Calculated properties

With r2SCAN+rVV10, we obtain for an M-phase (P21/c) HfO2 (-111) film with 6 layers of metal ions and vacuum on both sides (bare, doped with 1 N for O and 1 F for O per 44 Å² cell, dopants in the second cation layer) (remark: not checked against measurements) a solution energy (taking up HF and NH3 and giving off H2O) of 1.661 eV per N and a change in the vacuum level difference across the slab relative to the undoped slab (surface closer to the dopants minus surface farther away) of 0.09 eV. Calculations on an isolated slab with 6 metal-atom layers built from bulk P42/nmc Hf0.5Zr0.5O2 in the (101) orientation (indexed on a 3.6 × 3.6 × 5.2 Å cell, Hf and Zr in alternate planes, bare, doped with 2 N for O and 1 O vacancy per 45 Å² cell, dopants in the outermost cation layer) with LDA on r2SCAN+rVV10 geometries (remark: not checked against measurements; the doped film is only metastable) yield a solution energy with NH3 consumed and H2O released of 2.651 eV per N and a change in the vacuum level difference across the slab relative to the undoped slab (surface closer to the dopants minus surface farther away) of 0.16 eV.